Calculated properties

Si, point defect H_i, charge 0, spin 1/2, about D3d symmetry, nucleus: Si with 4 Si at 2.36 Å, 6.68 Å from the atom with the most spin, mean of 6 alike; DD-PBE0 on HSE06 geometries (remark: this charge is never the stable one; probably depends on the cell's size; rough, as it's sensitive to the k-mesh; the isotropic part lacks core polarization); isotropic ²⁹Si hyperfine coupling a -8.05 MHz; axial ²⁹Si hyperfine coupling b (A∥ = a + 2b) -0.02 MHz